Calculated properties

α-quartz SiO$_{2}$, defect pair of a H interstitial defect and a N substitutional on O, charge +1, spin 1/2, about C1 symmetry, nucleus: O with 2 Si at 1.58 to 1.63 Å, 2.7 Å from the atom with the most spin by DD-PBE0 on HSE06 geometries → isotropic ¹⁷O hyperfine coupling a -2.63 MHz, axial ¹⁷O hyperfine coupling b (A∥ = a + 2b) -4.89 MHz, quadrupole coupling eQVzz/h of ¹⁷O -5.49 MHz, net spin on the atom (in its Voronoi cell) 0.024 electrons